First-principles data

the reaction Rh(EtCp)(cod)* → Rh(cyclo[CH2CH2CHCHCH2CHCHCH])(EtCp)* + H* on Rh(111) precovered with 10.2 H per nm² (1.57 nm² cell, cod: 1,5-cyclooctadiene) was studied in harmonic transition-state theory on r2SCAN+rVV10//rev-vdW-DF2 (remark: the same calculation in rev-vdW-DF2 missed its lab check on clean surfaces' barriers; the slab's lower magnetic state isn't used; may be too fast, as any rise to the separated fragments isn't counted), where its log10 of the rate constant of the forward reaction in s⁻¹ at 200 °C equals 8.2, its log10 of the rate constant of the forward reaction in s⁻¹ at 300 °C equals 9.0 and its log10 of the rate constant of the forward reaction in s⁻¹ at 400 °C equals 9.6.